Simulation summary

compound & system & functional & remark & log10 of the reaction probability per collision (250 °C) \\
\hline
clean TiN(100) & reaction Ru(EtCp)2 → C14H17Ru* + H* (by C-H scission, on the surface's metal atoms; Ru(EtCp)2 = bis(ethylcyclopentadienyl)ruthenium) at a full inhibitor layer of hexanethiol (bound by HexSH → C6H13S* + ½ H2; 5.6 per nm²), 1.78 nm² surface unit cell, gas-phase pressure of 10 Pa & transition-state theory on rev-vdW-DF2//r2SCAN+rVV10 & not checked against measurements; from a constrained structure, not a true saddle; with estimated vibrations & -69.6 \\